We ran r²SCAN on a tungsten interstitial (Wᵢ) in zinc-blende ZnS (F4̄3m) (remark: the spin is unsure; a lower state may be missing) and found that its W local moment for q = +2 (PAW sphere) is 1.52 μB, its W local moment for q = +1 (PAW sphere) is 0.78 μB and its W local moment for q = -1 (PAW sphere) is 2.05 μB.